Calculated properties

clean MgO(100), surface Mg atom (bonded to 5 O; 2.2 Å below the adsorbate-free surface's top heavy atom) beside intact adsorbed ZrCp(NMe2)3, coverage 0.71 per nm²; PBEsol ΔSCF on r²SCAN+rVV10 geometries (remark: its lab check passed, but had no case like this; a bond of the surface opens); core-level Mg 2p3/2 binding-energy shift (relative to the substrate's own line): 0.26 eV